carbon [#227], (110) in-plane biaxial strain of -2.4%
functional: PET-OMAD-S (machine-learned potential)
strain-induced change in total energy: 24.95 meV per atom
average in-plane stress (tensile positive): -31.44 GPa